DFT results

Formula & Symmetry & Case & Method & Result \\
\hline
HfZrO4 & Cmmm & (110) surface & DFT-r2SCAN & surface energy 1.41 J/m2 \\
rhombohedral MnCo$_4$ (0001) surface & #166 & - & DFT-r2SCAN & surface energy 2.44 J/m2 \\
orthorhombic Sc$_3$Os$_2$IrGe$_2$B & #38 & - & DFT-r2SCAN & shear modulus 114 GPa; Young's modulus 283 GPa \\
tetragonal Ba$_9$O$_8$ & #139 & spin-orbit: if heavy & linear response in r²SCAN & electron-phonon coupling λ 0.26 \\
zinc-blende beryllium polonide & - & - & DFT-r2SCAN & net magnetic moment 0.00 μB/atom \\
SrCa3Si8 & P-3m1 & - & anisotropic Eliashberg theory in r²SCAN & superconducting temperature by anisotropic Eliashberg theory in r2SCAN 0.0 K \\
orthorhombic NaPbAt$_3$ (011) surface & #44 & - & r²SCAN+rVV10 & surface energy 0.19 J/m2 \\
cubic Li$_2$MgAg & #225 & - & DFT-r2SCAN & volume 17.1 Å³/atom \\